compound, space group, system, functional, remark, result, expt.
Zn4SeS3, P-43m, "Sb on Se's site, an ordered alloy", HSE06, a further charge may be stable; a charge may not be stable; not checked against measurements, highest stable defect charge state 5 e, -
isolated neutral Cd–Ir atom pair, -, "lowest-energy state found, zero impact parameter, as a function of c.m. collision energy", scalar-relativistic MP2, not checked against measurements, r_min(E = 300 eV) 0.988 Å, -
Ti2AlC (titanium aluminum carbide), No. 194, "vacancy-assisted cobalt migration, substitutional on the Al site, paired with V_Al", r2SCAN, not checked against measurements; a lower path may be missing; activation energies built on it missed their lab check, "migration barrier within the (001) plane 0.93 eV; maximum saddle-point energy of the dopant-moving jumps, with the lowest dopant–vacancy pair as zero 0.47 eV", -
"scission of a ring bond in cyclo[CCCCHCHCH]*, yielding CCHCHCHCC*, on Ru(10-15)", -, -, RPBE//rev-vdW-DF2, "no saddle, as the path falls straight to the products", energy of the highest point on the proposed path relative to the adsorbed reactant 0.48 eV, -
the gas-phase dissociative ionization e⁻ + HfCpMe2 → HfCpMe⁺ + CH3 + 2 e⁻, -, -, PBE0-D3(BJ)//ωB97X-D3(BJ), not checked against measurements, thermochemical threshold Eth(0 K) 9.03 eV, -
baddeleyite-type hafnium dioxide, -, "V_O-Sn_Hf complex, charge 0, on the O site with 3 Hf at 2.04 to 2.14 Å, atom: Hf with 6 O at 2.02 to 2.16 Å, 2.2 Å from the defect", r2SCAN ΔSCF, "such values missed their lab check, which had only other elements; the frozen core may make Hf's shifts 10 to 20% too large", ΔBE(Hf 4f) vs. defect-free bulk 0.21 eV; initial-state term of ΔEB(Hf 4f) (defective minus perfect crystal) 0.36 eV; core-hole screening component of the hafnium 4f XPS chemical shift vs. the defect-free crystal -0.15 eV, -
B at the coincidence interface of Mo(110) with Ru(0001), -, "one solute atom per 1.05 nm², matched at 15:16 surface cells, rotated by 24.7°, Ru strained by 3% and 0.9%", PBEsol, "the same calculation in r2SCAN missed its lab check; an idealized interface, with no sites tried inside the Ru", "Rice-Wang embrittlement energy per solute atom, signed negative for embrittlers and positive for cohesion enhancers, solute ending up on the Ru fracture surface -0.01 eV", -
SiI3 on the Si-terminated (10-12) surface of TaSi2, -, -, r2SCAN+rVV10//rev-vdW-DF2, "the same calculation in rev-vdW-DF2 missed its lab check; some starts fell apart, so it may be short-lived", "formation energy (gas-phase references: HI, SiH4, H2) -3.53 eV", -
InGaZnO4 (amorphous), -, "In atom (neighbours O at 2.09, 2.10, 2.12, 2.17 and 2.50 Å; nearest metal In at 3.18 Å; 2.4 Å from the defect) at an O vacancy (charge +2; the missing O was bonded to 3 In and 1 Zn; nearest metals In at 2.1 Å, Zn at 2.2 Å, In at 2.4 Å, In at 2.9 Å and Ga at 3.0 Å)", r2SCAN, "such values missed their lab check, which had only other elements; a learned potential made the glass", ¹¹⁵In C_Q 391 MHz; electric field gradient asymmetry parameter 0.66, -
the gas-phase ion-pair formation e⁻ + SnCl(NH2)3 → SnCl(NH2)2⁺ + NH2⁻ + e⁻, -, -, PBE0-D3(BJ)//ωB97X-D3(BJ), not checked against measurements, thermochemical threshold Eth(0 K) 9.72 eV, -
silver niobium oxide, No. 14, -, r2SCAN+rVV10, this method missed its lab check, calculated energy band gap 2.0 eV, AgNbO3 (phase not stated): band gap = 2.9 eV
polar Pca2₁ ZrO2 containing Pr on 6.25% of cation sites together with compensating O-site vacancies on 1.56% of O sites, -, "zero external stress, one Zr30Pr2O63 SQS supercell, one domain, index 1 for the long axis and 3 for the polar axis, pointing along P relative to fluorite", PBEsol, not checked against measurements, C11 336 GPa; C22 349 GPa; C33 344 GPa; C23 119 GPa; C13 109 GPa; C12 136 GPa, -
C2H2 adsorbed on Ir(111) precovered with 16.5 Si per nm², -, 1.03 nm² cell, optB88-vdW//rev-vdW-DF2, the same calculation in rev-vdW-DF2 missed its lab check on clean surfaces; the surface itself rearranges; the layer has a lower arrangement that the search missed; the layer is metastable, "binding energy to the surface (negative if bound) -3.29 eV; E_ads − E_ads(clean surface), positive if weaker -0.39 eV", -
diamond cubic Si, Fd-3m, "S on Si's site next to interstitial F, in its lowest form at each charge", HSE06, -, "lowest eigenvalue of the elastic dipole tensor in charge state +1, with the Fermi level at the VBM (positive for lattice expansion) 0.2 eV; intermediate principal double-force moment of the defect (elastic dipole, positive = expansive), charge +1, Fermi level at the top of the valence band 0.2 eV; P_max(q = +1, EF = E_VBM), largest eigenvalue of the elastic dipole tensor (positive = expansion) 20.3 eV", -
the gas-phase dissociative electron attachment e⁻ + [InCl3]2 → InCl3⁻ + InCl3, -, -, PBE0-D3(BJ)//ωB97X-D3(BJ), not checked against measurements, thermochemical threshold Eth(0 K) -1.17 eV, -
scandium trialuminide, No. 221, "vacancy-assisted cobalt migration, substitutional on the Al site, paired with V_Al", optB86b-vdW on r2SCAN geometries, not checked against measurements, solute–vacancy binding energy (positive = attractive) -0.12 eV, -
HfH3(SH)⁻(g) → HfH2(SH)(g) + H⁻(g), -, -, ωB97M-V//ωB97X-D3(BJ), not checked against measurements, energy of dissociation at 0 K 3.37 eV, -
shorted thin-film capacitor of wurtzite-structured Al0.67Sc0.33N(0001) with Si-terminated NiSi2(111) as top and bottom electrodes, -, "8 cation planes thick, ordered alloy with zigzag chains of the rarer cation, fluorite-type NiSi2 strained to fit the film, abrupt single-domain model, polarized from bottom to top, with one N moved from the film's outermost layer into the electrode at the top interface, one per 83 Å², neutral cell, planes counted from the interface that the polarization points away from", r2SCAN+rVV10, not checked against measurements, "band shift due to the defect at cation plane 1, relative to EF -0.07 eV; band shift due to the defect at cation plane 2, relative to EF -0.12 eV; band shift due to the defect at cation plane 3, relative to EF -0.19 eV; band shift due to the defect at cation plane 4, relative to EF -0.25 eV; band shift due to the defect at cation plane 5, relative to EF -0.33 eV; band shift due to the defect at cation plane 6, relative to EF -0.37 eV", -
HN(CH3)2(ads) → N(CH3)2(ads) + H(ads) on the Mo(321) surface, -, -, r2SCAN+rVV10//rev-vdW-DF2, not checked against measurements, reaction energy with each species adsorbed separately -1.34 eV, -
amorphous SiO2 film surface with an areal OH density of 4.1/nm², -, "reaction O-H* + Ru(cymene)(chd) → O-Ru(chd)(cymene·H)* (Ru(cymene)(chd) = (1,3-cyclohexadiene)(p-cymene)ruthenium) at a full inhibitor layer of bis(dimethylamino)dimethylsilane (bound by SiMe2(NMe2)2 + H* → SiC4H12N* + C2H7N; 2.1 per nm²), 10 Pa gas pressure, 1.45 nm² cell", transition-state theory on optB88-vdW//r2SCAN+rVV10, "not checked against measurements; from a constrained structure, not a true saddle; one patch of a glass that a learned potential made; the product can fall back, so it assumes a further step that takes 1 s; the slab has a lower form; with estimated vibrations", "log10 of net reaction events per site per second at 150 °C, disregarding competing reactions -24.5; log10 of net reaction events per site per second at 250 °C, disregarding competing reactions -22.9; log10 of net reaction events per site per second at 350 °C, disregarding competing reactions -21.9", -
abstraction reaction TaF5 + CH3 → TaF4 + CH3F in the gas phase, -, -, ωB97X-D3(BJ), -, entropy of reaction at 298 K and 1 bar 17.8 J/(mol K); ΔZPE_rxn 17.8 kJ/mol, -
rhodium aluminide (111), No. 221, outer planes as cut: Rh/Al/Rh/Al at depths of 0.0/0.9/1.7/2.6 Å, rev-vdW-DF2, not checked against measurements, workfunction 4.9 eV, -
"wurtzite GaN (11-20) slab model (space group P63mc, 10 cation layers, no substrate)", -, 1 NH3 adsorbed on each surface per 29 Å² cell, r2SCAN+rVV10, not checked against measurements; sensitive to the arrangement of H, "magnitude of the vacuum-level offset between the two faces 0.00 eV; ionization energy shift with respect to the bare film (referenced to the bulk band edge, average of both faces) -0.65 eV", -
gas-phase dissociative ionization e⁻ + SiHMe(OEt) → SiHMe + OEt⁺ (rearranged) + 2 e⁻, -, -, PBE0-D3(BJ)//ωB97X-D3(BJ), not checked against measurements, thermochemical threshold Eth(0 K) 10.14 eV, -